First-principles data

Pt2HgIn3 in Pn-3m / r²SCAN+rVV10 / average volume per atom: 21.6 Å³/atom